DFT results

compound & symmetry & case & method & remark & result \\
\hline
tetragonal Ge3SeTe2 & I4/mmm & - & DFT-PBEsol & - & arithmetic mean of the Voigt and Reuss shear moduli 45.10 GPa; Young's modulus (Voigt–Reuss–Hill average) 107.8 GPa; elastic stiffness c11 115.6 GPa; elastic stiffness c12 58.56 GPa; elastic stiffness c13 1.32 GPa; elastic stiffness c33 176.0 GPa \\
tetragonal CrPd4Au3 & I4/mmm & opposite spins on successive (110) layers & DFT-r2SCAN & - & calculated band gap 0.00 eV \\
rhombohedral KIrSe2 & R-3m & in the KIrS2 lattice & DFT-HSE06 & - & calculated band gap 2.08 eV \\
tetragonal Ce2PdRh5B2 & I4/mmm & - & MACE-MPA-0 (machine-learned potential) & without LO-TO splitting & maximum zone-center phonon frequency (no LO-TO splitting) 563 cm⁻¹ \\
triclinic C6H6Al2F2O4 & P-1 & - & r2SCAN+D4 & - & min. optical phonon freq. at Γ (imag. as negative) 63.51 cm⁻¹; direction-averaged optical dielectric constant 2.627; isotropically averaged refractive index n(λ → ∞) 1.621 \\
tetragonal LaNi2Ge2 & I4/mmm & - & DFT-HSE06 & - & atomic volume 17.2 Å³/atom \\
Cr4FeAl5 & P4/mmm & on the lattice of Ti4FeAl5 & DFT-PBEsol & - & mean nearest-neighbor separation 2.727 Å; average Cr-site bond length (12 nearest neighbors) 2.778 Å \\
orthorhombic Nb3Cr2Mo3 & Immm & - & DFT-PBEsol & - & average DOS within approximately ±0.2 eV of the Fermi level 0.576 states/eV per atom; arithmetic mean of the Voigt and Reuss shear moduli 98.93 GPa; Young's modulus (Voigt–Reuss–Hill average) 260.3 GPa; Poisson's ratio from the Hill-averaged bulk and shear moduli 0.316; isotropic aggregate VP 6.315 km/s; vt (polycrystal) 3.279 km/s \\
tetragonal Li8Zn & I4/mmm & - & DFT-PBEsol & - & power reflection coefficient at 589 nm 88.89 %; real refractive index (589 nm) 0.310; extinction coefficient k at 589 nm 3.075; real refractive index (193 nm) 0.393; extinction coefficient k at 193 nm 0.942 \\
SrAg2Te2 & P-3m1 & - & DFT-PBEsol & doubtful: the cell is unstable against strain in DFT & elastic stiffness c11 70.46 GPa; elastic stiffness c12 39.25 GPa; elastic stiffness c13 34.25 GPa; elastic stiffness c33 68.31 GPa; elastic stiffness c44 -19.33 GPa \\
orthorhombic YAuOS & Cmme & - & mBJ & - & calculated band gap 1.16 eV \\
orthorhombic CsNiO2 & Cmcm & ferromagnetically ordered & WC & - & net magnetization 0.25 μB per atom \\
orthorhombic ZnSiO3 & Cmcm & - & SevenNet-l3i5 (machine-learned potential) & - & min. optical phonon freq. at Γ (imag. as negative) 40.29 cm⁻¹ \\
orthorhombic Ti3NbMn4 & Pmmm & +2.25% shear, axes [010] and [100] & DFT-PBEsol & - & calculated band gap 0.00 eV \\
tetragonal WTiO4 & I4_1md & +1.6% (001) biaxial strain & WC & doubtful: the average over energy may be far from the value at the Fermi level itself, and can even change the other way & average DOS within approximately ±0.4 eV of the Fermi level 0.500 states/eV per atom \\
tetragonal YAu2GaAl & P4/nmm & +0.8% (001) biaxial strain & PET-MAD-S 1.6 (machine-learned potential) & - & atomic volume 19.6 Å³/atom \\
Ag2Li2TiS4 & Cm & - & DFT (LDA) & doubtful: it includes the strain energy of another functional's geometry & energy relative to the I-42m ordering -23.79 meV/atom \\
W3CrO12 & Cm & +1% biaxial strain in the (001) plane & DFT-r2SCAN & - & atomic volume 13.8 Å³/atom \\
MgCdTe2 & Amm2 & +3% uniaxial strain along [010] & PET-OMAD-S (machine-learned potential) & - & ΔE vs. the undeformed cell 2.289 meV/atom; uniaxial tensile stress (negative in compression) 0.692 GPa \\
tetragonal CaPtSb2 & P4/nmm & - & SevenNet-0 (machine-learned potential) & - & min. optical phonon freq. at Γ (imag. as negative) -67.69 cm⁻¹ \\
cubic Ba2ZnWO6 & Fm-3m & in the Sr2ZnWO6 lattice & r2SCAN+rVV10 & doubtful & harmonic mean of the directional hole effective masses 0.746 m₀ \\
trigonal CoCu2 & P-3m1 & -1.5% (0001) biaxial strain & PET-OMat-S (machine-learned potential) & - & ΔE vs. the undeformed cell 5.725 meV/atom; mean in-plane stress (negative in compression) -5.622 GPa \\
tetragonal NdCu2BiO2Se2 & P4mm & - & DFT-HSE06 & - & largest on-site spin moment 2.885 μ_B \\
rhombohedral CrTi5MoN7 & R3m & - & PET-OMat-S (machine-learned potential) & without LO-TO splitting & maximum zone-center phonon frequency (no LO-TO splitting) 569 cm⁻¹ \\